DFT results

r2SCAN+U run on BBiCo2O10P2 (P21/m) finished: nearest neighbours (B–O) = 1.45 Å, nearest neighbours (P–O) = 1.52 Å, nearest neighbours (Co–O) = 2.07 Å, nearest neighbours (Bi–O) = 2.15 Å
r2SCAN+rVV10 run on CrPS3Te (C2/m), at a temperature of 600 K finished: median free path (heat carriers) = 33 nm, median speed (heat carriers) = 2.4 km/s, median lifetime (heat carriers) = 13 ps
r²SCAN run on BaNd2O5Zn (I4/mcm) finished: mean phonon frequency (Ba) = 100 cm-1, mean phonon frequency (Nd) = 145 cm-1, mean phonon frequency (Zn) = 206 cm-1, mean phonon frequency (O) = 350 cm-1
r2SCAN+SOC run on Pt4Sb4Zr3 (I-42m), electrons in the conduction band (remark: The undoped crystal's own electrons and holes change the coefficient by 10 μV/K or more up to 10¹⁸ per cm³ at 900 K, and the second set's often at heavier doping and lower temperature too. Those values hang on the gap, and on giving electrons and holes the same relaxation time. HSE06 gives these bands a gap of 1.31 eV) finished: highest power factor over relaxation time (with a coefficient of at least 100 microvolt per K, 300 K) = 8.3 ×10¹⁰ W/(m K² s)